Simulation summary

Calculations on Ra9Hg2Se9 (Cmcm) with r²SCAN+rVV10 yield an average volume per atom of 38.0 A^3/atom.